HgKRbBr$_{4}$ in Cmcm; r2SCAN; theoretical least direct gap 2.90 eV
SnBi$_{2}$Te$_{4}$ in R$\bar{3}$m; HSE06 with spin-orbit coupling; theoretical band gap 0.00 eV
Zn$_{2}$HgCl$_{6}$ in C2/m, start: r²SCAN; GW (G0W0@r2SCAN); theoretical band gap 5.17 eV
Tm$_{2}$Sr$_{3}$S$_{6}$ in R$\bar{3}$c; HSE06; density 4.83 g/cm³; energy above competing phases 65 meV/atom
CuCrO2 in R-3m; a learned potential, quasi-harmonic to first order, on a structure that the potential relaxed and DFT didn't; mean linear thermal expansion at 300 K by a learned potential 4.7 10⁻⁶/K; mean linear thermal expansion from 300 to 1000 K by a learned potential 6.3 10⁻⁶/K; mean Grüneisen parameter at 300 K by a learned potential 0.80; thermal pressure coefficient at 300 K by a learned potential 2.27 MPa/K; thermal expansion along a at 300 K by a learned potential 6.4 10⁻⁶/K; thermal expansion along b at 300 K by a learned potential 6.4 10⁻⁶/K
Co$_{3}$Ti$_{2}$Si in P6$_{3}$/mmc; r2SCAN; bulk modulus 214 GPa
MgCuSn in F-43m; r2SCAN; width of the middle 80% of the filled Cu d states 1.19 eV
ReSi in P2$_{1}$3; PBE; formation energy -0.28 eV per atom; vs lab value: formation enthalpy = -10.2 kcal/mol (cubic)
NbAgCs$_{2}$S$_{4}$ in Fddd; HSE06; theoretical band gap 3.18 eV
ordered NaCuSe$_{0.75}$S$_{0.25}$ in P4mm; DD-r2SCANH with spin-orbit coupling; excess of the least direct gap over the band gap by DD-r2SCANH 0.00 eV
ThNTe2 in Cmcm; rev-vdW-DF2; density 7.95 g/cm³; energy above competing phases 83 meV/atom; states at Fermi level 0.25 per eV per atom
AuLiO$_{2}$ in C2/m; PBEsol; density 8.75 g/cm³